| Formula | System | Theory | Remark | Offset of the solid's Fermi-referenced Hf 4f binding energy from the vacuum-referenced Hf 4f ionization energy of gaseous HfF4 [eV] |
|---|---|---|---|---|
| MIM structure with a monoclinic HfO2(010) dielectric and TiN(001) electrodes | Hf atom (bonded to 6 O at 1.98 to 2.40 Å and 1 N at 2.51 Å; 3.7 Å from the defect's centre; 2.7 Å into the monoclinic HfO2(010) from the electrode's outer plane) at Ti on Hf's site (3.3 Å into the monoclinic HfO2(010) from the electrode's outer plane) in a stack | LAK ΔSCF on r²SCAN geometries | atoms' shifts narrowly missed their lab check; one small model of the interface; the stack has a lower, rebuilt form; includes a wider rearrangement of the stack; a final state screened by an electron from the metal, up to 1 eV under the poorly screened one; the oxide's binding energies are probably too high | -7.80 |